{"formula": "a-InGaZnO (In:Ga:Zn = 5:1:6) with one O atom replaced by N", "case": "EF = EC, with ½N2 and ½O2 as reference states", "xc": "HSE06 hybrid DFT", "remark": "a learned potential made the glass; not checked against measurements, and a related check on crystals missed; a single hole may be bound too weakly", "root-mean-square deviation of the formation energy from its site average, charge 0 [eV]": 0.22}
{"formula": "the aqueous reaction Br2 + Ga(OH)2(PH2)(H2O) → PH2Br + GaBr(OH)2(H2O)", "case": "undissociated molecules at 1 mol/L in pure water, no explicit solvent", "xc": "ωB97M-V/SMD//B3LYP-D4", "remark": "checked against only a few measurements", "reaction Gibbs energy ΔrG at 25 °C [kJ/mol]": -206.9, "electronic energy of reaction [kJ/mol]": -206.7}
{"formula": "Ge-Si bond oxidation in an aqueous medium with HO2⁻ as the oxidant (SiGe represented by a GeHF2-SiH3 cluster)", "case": "stepwise oxidation mechanism, 3 additional explicit waters, etchant concentration 1 mol/L", "xc": "ωB97M-V/C-PCM//B3LYP-D4", "remark": "this method missed its lab check", "relative Gibbs energy of the pre-reactive complex (25 °C, separated reactants as zero) [kJ/mol]": 4.2, "ΔG(INT1, adduct) at 25 °C relative to separated reactants [kJ/mol]": -38.1, "Gibbs energy of the second transition state relative to the separated reactants (Si-O forms, Ge-Si breaks and Ge-O breaks, 25 °C) [kJ/mol]": 7.4, "free energy of INT2 (bond broken, no replacement group bound) with respect to the isolated reactants at 25 °C [kJ/mol]": -73.9, "Gibbs energy of the third transition state relative to the separated reactants (Ge-O forms and O-O breaks, 25 °C) [kJ/mol]": -22.3, "relative Gibbs energy of the post-reaction complex (25 °C, separated reactants as zero) [kJ/mol]": -521.9}
{"formula": "cleavage of the In–As bond by aqueous OH⁻ in the In(OH)2(H2O)-AsH2 cluster model of InAs", "case": "3 more waters included explicitly, 1 mol dm⁻³ etchant, proceeds by hydrolysis", "xc": "PBE0-D3(BJ)/SMD//B3LYP-D4", "remark": "this method missed its lab check; includes the metal's uptake of water; the metal may hold too few waters", "relative Gibbs energy of the pre-reactive complex (25 °C, separated reactants as zero) [kJ/mol]": -38.3, "Gibbs energy of the intermediate relative to the separated reactants (with the bond broken and no new group other than water on the metal, 25 °C) [kJ/mol]": 68.7, "Gibbs free energy of the second transition state (H transfer) relative to the separated reactants at 25 °C [kJ/mol]": 77.6, "relative Gibbs energy of the post-reaction complex (25 °C, separated reactants as zero) [kJ/mol]": 20.1}
{"formula": "one Ru atom on suspended single-layer 1H-MoTe2 containing one Mo vacancy", "case": "adsorption geometry, 62-atom sheet under periodic boundary conditions", "xc": "HSE06+rVV10 on r²SCAN+rVV10 geometries", "HOMO level, with the atom-side vacuum level as zero [eV]": -5.07, "lowest unoccupied level relative to vacuum on the atom side [eV]": -3.99}
{"formula": "disordered RuO2 layer on Ru(0001), with 3.8 OH per nm² (a model of ruthenium's native oxide)", "case": "reaction [C4H12NSi]* + Ru(tmm)(CO)3 → [C4H12NSi]Ru(tmm)(CO)2* + CO (Ru(tmm)(CO)3 = tricarbonyl(trimethylenemethane)ruthenium) at a full inhibitor layer of bis(dimethylamino)dimethylsilane (bound by SiMe2(NMe2)2 + H* → SiC4H12N* + C2H7N; 1.9 per nm²), 1.57 nm² supercell", "xc": "r²SCAN+rVV10", "remark": "an unconfirmed saddle; one patch of a glass that a learned potential made", "Bader charge of the reacting N atom at the transition state [e]": -1.46, "Bader charge of the reacting Ru atom at the transition state [e]": 0.86, "Bader charge of the reacting C atom at the transition state [e]": 1.15}
{"formula": "gas-phase dissociative ionization e⁻ + CrMe → Cr + CH3⁺ + 2 e⁻", "xc": "B2GP-PLYP-D3(BJ)//ωB97X-D3(BJ)", "remark": "not checked against measurements", "thermodynamic energy threshold E_thr at 0 K [eV]": 11.66}
{"formula": "interstitial carbon beneath the stepped Ir(211) surface", "case": "1.4 C/nm², most stable site at depth ≤ 2.15 Å", "xc": "rev-vdW-DF2", "remark": "this method missed its lab check on pure metals", "C absorption energy relative to CH4(g) − 2 H2(g) (negative if exothermic) [eV]": 2.40, "relative energy vs. surface C [eV]": 1.19}
{"formula": "non-crystalline Al2O3 with 7.2 surface OH groups per square nanometer", "case": "reaction O-H* + Mo(PhEt)2 → O-Mo(PhEt)(PhEt·H)* (Mo(PhEt)2 = bis(ethylbenzene)molybdenum) at a full inhibitor layer of acetic acid (bound by AcOH + OH* → C2H3O2* + H2O; 5.4 per nm²), less one molecule per cell,, 1.11 nm² supercell", "xc": "rev-vdW-DF2//r²SCAN+rVV10", "remark": "not checked against measurements; a surface atom is drawn up, over an unknown barrier; one patch of a glass that a learned potential made; the reference layer relaxed to a lower form; the slab has a lower form", "reaction energy with the products still adsorbed, referenced to the separated reactants [eV]": 1.50}
{"formula": "(101)-oriented alpha-cristobalite SiO2 with 4.9 Q3 Si-OH surface sites per nm²", "case": "band of the Si-O stretch of O bonded to In and Si (one mode per cell) at the reacting site after the step O-H* + InMe3 → O-InMe2* + CH4, cell area 1.6 nm²", "xc": "rev-vdW-DF2", "remark": "not checked against measurements; the product may have lower forms", "IR intensity per cell with the field normal to the surface [km/mol]": 160}
{"formula": "amorphous In-Ga-Zn-O (In:Ga:Zn = 4:1:1)", "case": "O atom (bonded to 4 In; 3.93 Å from the defect) at an O vacancy holding one H (charge +1; as H on metal; the missing O was bonded to 1 In and 2 Ga; nearest metals Ga at 1.8 Å, In at 2.3 Å, Ga at 2.7 Å, In at 3.6 Å and In at 3.6 Å)", "xc": "LAK on r²SCAN geometries", "remark": "such values missed their lab check; a learned potential made the glass", "nuclear quadrupole coupling constant C_Q of ¹⁷O [MHz]": -1.66}
{"formula": "amorphous Si2N2O with 1.7 NH2, 3.4 OH and 3.4 NH per nm²", "case": "reaction N-H* + PH2(tBu) → N-PH(tBu)* + H2 (PH2(tBu) = (tert-butyl)phosphine), 1.18 nm² cell", "xc": "r²SCAN+rVV10", "remark": "one patch of a glass that a learned potential made; the slab has a lower form", "H-H separation at the saddle point (bond formed in the reaction) [Å]": 1.75, "dTS(P–N) of the bond formed in the reaction [Å]": 1.88, "dTS(N–H) of the bond cleaved in the reaction [Å]": 1.04, "dTS(P–H) of the bond cleaved in the reaction [Å]": 2.01, "lower bound on the saddle-point imaginary frequency [cm-1]": 283}
{"formula": "GaInZnO4", "sg": "R3m", "case": "As on the In site, ordered model, q = +2, n_def = 1×10²⁰ cm⁻³, T = 300 K, BTE-RTA without phonon-carrier scattering", "xc": "r²SCAN + T-matrix and Boltzmann transport", "remark": "this method missed its lab check on dopants that give free carriers; the defect's scattering is probably a little low; the real, disordered material conducts heat much less well", "50% accumulation frequency of the lattice thermal conductivity [THz]": 1.5, "phonon mean free path ℓ at which the normalised accumulated κ is 50% [nm]": 240}
{"formula": "hydrogenated amorphous carbon (a-C:H) with 36% H (modelled as C96H54)", "case": "one CO molecule, at one cell's bottleneck, centred 1.78 Å from the nearest atom of the undisturbed glass, closest contact C to H 1.85 Å", "xc": "r²SCAN+rVV10", "remark": "the glass is a bond-switching model; for the intact gas, which may also react with the glass; a lower path may be missing", "length of the diffusive jump over the energy barrier [Å]": 4.8, "Δr_max of the glass atoms (initial to final state of the jump) [Å]": 0.7, "diffusion barrier of that individual hop from its less stable site, with coarser settings [eV]": 0.70, "ETS − E(deeper site) for that single hop at coarser settings [eV]": 0.72}
{"formula": "5-layer stack of MoS2 in AbA CaC AbA BaB AbA stacking", "case": "stacking order: bottom → top, anions: uppercase", "xc": "HSE06 on r²SCAN+rVV10 geometries", "remark": "not checked against measurements", "calculated band-gap energy [eV]": 1.50}
{"formula": "bare RuAl(110)", "case": "O atom (in C8H10O2Ru; bonded to C, and to Ru of the surface; one of 2 alike) of reacted tricarbonyl(2,3-dimethylbutadiene)ruthenium (split into C8H10O2Ru (on Al and Ru) and CO (on Ru)), coverage 1.00 per nm²", "xc": "r²SCAN ΔSCF on r²SCAN+rVV10 geometries", "remark": "not checked against measurements; other products may be lower", "EB(O 1s) + φ(adsorbate-free surface) − EB(O 1s of gaseous Ru(dmbd)(CO)3, site bonded to C) [eV]": -3.72, "initial-state part of the O 1s shift (relative to O bonded to C in gaseous Ru(dmbd)(CO)3, after adding the adsorbate-free surface's work function) [eV]": -0.67, "final-state (screening) part of the O 1s shift (relative to O bonded to C in gaseous Ru(dmbd)(CO)3, after adding the adsorbate-free surface's work function) [eV]": -3.05}